1. PbF3 (space group No. 31): HSE06+D3 V/N 14.2 Å³ per atom